Calculated properties

Crystal  System  Method  Remark  Result
amorphous oxide of Ga and Zn in the atomic ratio 5:1  Ga atom (bonded to 4 O at 1.83 to 1.89 Å), no defects, quench #7  HSE06 on r2SCAN geometries  such values missed their lab check; a learned potential made the glass  ⁷¹Ga C_Q -20.3 MHz
amorphous oxide of In and Ga in the atomic ratio 1:5  Ga atom (neighbours O at 1.87, 1.89, 1.96, 1.97 and 2.03 Å; nearest metal Ga at 2.97 Å; 3.92 Å from the defect) at an O vacancy (charge +2; the missing O was bonded to 3 Ga; nearest metals Ga at 2.1 Å, Ga at 2.4 Å, Ga at 3.0 Å, Ga at 3.1 Å and Ga at 3.6 Å)  LAK on r2SCAN geometries  such values missed their lab check; a learned potential made the glass; includes a lasting rearrangement of the glass  ⁷¹Ga C_Q -13.6 MHz; ηQ 0.73